Simulation summary

According to r2SCAN meta-GGA, CuAuSn in No. 139 has a density of states N(E) averaged over approximately E_F ± 0.2 eV of 0.277 states/eV per atom.

According to DFT (PBEsol), the (100) surface of Al5P3Sb2 in I-4m2 (4.1 Å film) has an EA of 3.84 eV.